crystal & system & functional & remark & free-carrier-to-dopant ratio n$_{free}$/N$_{dop}$ (carriers in host bands) \\
\hline
α-Ga2O3 (R-3c) with Al on 3.12% of the Ga sites (1.3×10²¹ cm⁻³) & periodic array of neutral dopants, at the undoped r2SCAN lattice, no spin-orbit coupling & LAK on r2SCAN geometries & not checked against measurements & 0.00 \\